- Ni8As6BiSb (space group Fmm2), +3% uniaxial strain along [001], other dimensions held: LDA calculated band gap 0.00 eV